Calculated properties

hexagonal CdLaSn in P6$_3$/mmc, No. 194 | r2SCAN | energy of formation -0.7 eV/atom
rhombohedral Bi$_2$CaHfO$_6$ in R3, No. 146 | r2SCAN | energy of formation -2.4 eV/atom
orthorhombic AlCaSiZn$_2$ in Imm2, No. 44 | LDA | energy of formation -0.4 eV/atom
monoclinic BeHg$_2$MgS$_6$Zn$_2$ in Cm, No. 8 | r²SCAN+rVV10 | energy of formation -0.9 eV/atom
tetragonal SbSn$_7$ in I$\bar{4}$2m, No. 121 | LDA | energy of formation 0.1 eV/atom
tetragonal CuScTi$_4$ in P4/mmm, No. 123 | vdW-DF2 (remark: doubtful: it includes the strain energy of another functional's geometry) | energy of formation 0.0 eV/atom
tetragonal Bi$_2$K$_2$MgSr in P$\bar{4}$m2, No. 115 | LDA | energy of formation -0.7 eV/atom
LiAg2NbSe2S2 in P2 | PBEsol | energy of formation -0.6 eV/atom